- β-Si3N4(10-10) after exchange of 2.3 N/nm² for Cl at a Cl:N ratio of 3:1, starting from the bare surface, surface unit cell of 1.32 nm²: r2SCAN+rVV10 (remark: a rebuilt layer, which a real surface needn't reach; from a provisional projection) ⟨ICOHP⟩ of intact Si–N back bonds, before modification, surface Si sites taking up 1 added Cl -8.18 eV, post-modification mean ICOHP of surviving back bonds to N at surface Si bonded to 1 added Cl -8.39 eV
- initially clean cubic TaN(100) after adsorption of 2.6 F atoms per nm², surface unit cell of 0.77 nm²: r2SCAN+rVV10 (remark: from a provisional projection; the starting surface has a lower form) ⟨ICOHP⟩ of intact Ta–N back bonds, before modification, surface Ta sites taking up 1 added F -4.08 eV, post-modification mean ICOHP of surviving back bonds to N at surface Ta bonded to 1 added F -3.69 eV
- initially bare AlN(10-10), after adsorbing 8.6 F per nm², 0.93 nm² cell: r2SCAN+rVV10 (remark: a rebuilt layer, which a real surface needn't reach; from a provisional projection) ⟨ICOHP⟩ of intact Al–N back bonds, before modification, surface Al sites taking up 1 added F -5.99 eV, post-modification mean ICOHP of surviving back bonds to N at surface Al bonded to 1 added F -5.94 eV
- HF/GaN(10-10) (1.0 molecules nm⁻² adsorbed on the clean surface), surface unit cell of 0.99 nm²: r2SCAN+rVV10 (remark: from a provisional projection) ⟨ICOHP⟩ of intact Ga–N back bonds, before modification, surface Ga sites taking up 1 added F -6.69 eV, post-modification mean ICOHP of surviving back bonds to N at surface Ga bonded to 1 added F -5.49 eV
- O adsorbed on clean TiN(100), coverage 11.2 nm⁻², surface unit cell of 0.71 nm²: r2SCAN+rVV10 (remark: a rebuilt layer, which a real surface needn't reach; from a provisional projection; the slab may be too thin) ⟨ICOHP⟩ of intact Ti–N back bonds, before modification, surface Ti sites taking up 2 added O -3.40 eV, post-modification mean ICOHP of surviving back bonds to N at surface Ti bonded to 2 added O -5.28 eV